First-principles data

Q: What does PBEsol give for ordered In0.5Ga0.5As0.5Sb0.5 in R3m (+0.75% uniaxial strain along [11-20])?
A: The average lateral strain is -0.204 %.

Task: estimate the PBE result for In3PAs2 in P3m1 (+1% uniaxial strain along [0001]).
Answer: average lateral strain -0.216 %

Task: estimate the rev-vdW-DF2 result for CuGeSb2Te5 in P3m1 (-1% uniaxial strain along [1-100]).
Answer: average lateral strain 0.419 %

Q: What does PBE give for Ni2FeCo in P4mm (-2% uniaxial strain along [001])?
A: The average lateral strain is 0.722 %.

Task: estimate the PBE result for NbTi3N4 in P4/mmm (+2.4% uniaxial strain along [110]).
Answer: average lateral strain -0.392 %

Q: What does PBE give for MoW2Nb3 in P3m1 (-0.8% uniaxial strain along [11-20])?
A: The average lateral strain is 0.286 %.

Task: estimate the r2SCAN result for ordered W0.5Mo0.5Al5 in P312 (+1.5% uniaxial strain along [1-100]).
Answer: average lateral strain -0.274 %

Q: What does PBE give for Os2LiK2O6 in R-3 (-1.6% uniaxial strain along [0001])?
A: The average lateral strain is 0.220 %.

Q: What does PBE give for BaCdBiF in P4/nmm (+1% uniaxial strain along [001])?
A: The average lateral strain is -0.262 %.

Task: estimate the PBE result for α-cristobalite SiO2 in P41212 (-1% uniaxial strain along [001]).
Answer: average lateral strain -0.067 %

Task: estimate the PBEsol result for ordered W0.25Mo0.75N in P-6m2 (-1.5% uniaxial strain along [0001]).
Answer: average lateral strain 0.381 %

Task: estimate the r2SCAN result for TaNb4N5 in P-6m2 (-1% uniaxial strain along [11-20]).
Answer: average lateral strain 0.218 %

Q: What does PBE give for chalcopyrite AlCuTe2 (-1.2% uniaxial strain along [110])?
A: The average lateral strain is 0.339 %.

Task: estimate the PBEsol result for Ta3LaPb3O12 in R3m (-1% uniaxial strain along [0001]).
Answer: average lateral strain 0.267 %

Q: What does PBEsol give for CdCuO2 in P3m1 (+0.8% uniaxial strain along [0001])?
A: The average lateral strain is -0.355 %.

Task: estimate the PBEsol result for hexagonal Rb3Sb in P63/mmc (-4.5% uniaxial strain along [1-100]).
Answer: average lateral strain 1.332 %

Q: What does PBE+D3(BJ) give for Sn2TiS2Se4 in P3m1 (-1% uniaxial strain along [11-20])?
A: The average lateral strain is 0.260 %.

Task: estimate the LDA result for CuLi2O2 in C2/c (-0.5% uniaxial strain along [100]) (remark: doubtful).
Answer: average lateral strain 0.104 %

Task: estimate the PBE result for ordered W0.5Mo0.5Co3 in P-6m2 (+1.5% uniaxial strain along [11-20]).
Answer: average lateral strain -0.391 %

Q: What does PBEsol give for MnNaSb in P4/nmm (-2% uniaxial strain along [110])?
A: The average lateral strain is 0.540 %.

Task: estimate the r2SCAN result for ordered Sn0.1Si0.4Ge0.5 in I-4 (-1% uniaxial strain along [001]).
Answer: average lateral strain 0.274 %

Q: What does PBEsol give for TaSi2C3 in P3m1 (+1.5% uniaxial strain along [0001])?
A: The average lateral strain is -0.262 %.

Task: estimate the r2SCAN result for ordered Hf0.5Ti0.5NbCN in P3m1 (-1% uniaxial strain along [11-20]).
Answer: average lateral strain 0.219 %

Q: What does PBEsol give for HfZrSi2O8 in I-4 (-1% uniaxial strain along [001])?
A: The average lateral strain is 0.248 %.

Q: What does PBE give for ordered In0.5GaAl0.5O3 in R3 (+1% uniaxial strain along [0001])?
A: The average lateral strain is -0.193 %.

Q: What does PBEsol give for HfN in P63/mmc (+3.6% uniaxial strain along [0001])?
A: The average lateral strain is -0.719 %.

Q: What does LDA give for InY2N3 in P-3m1 (+1% uniaxial strain along [0001])?
A: The average lateral strain is -0.216 %.

Q: What does PBEsol give for Pb2SSe in P4/mmm (+3% uniaxial strain along [001])?
A: The average lateral strain is -0.270 %.

Task: estimate the PBE+D3(BJ) result for Mo2Ta2O11 in R-3m (+1.5% uniaxial strain along [11-20]).
Answer: average lateral strain -0.672 %

Q: What does PBEsol give for ordered BaZr0.5Ti0.5O3 in P4/mmm (+1% uniaxial strain along [001])?
A: The average lateral strain is -0.224 %.

Task: estimate the PBEsol result for CuMgSe2 in R3m (+1% uniaxial strain along [0001]).
Answer: average lateral strain -0.365 %

Q: What does PBE give for chalcopyrite MgSiN2 in I-42d (-0.8% uniaxial strain along [001])?
A: The average lateral strain is 0.303 %.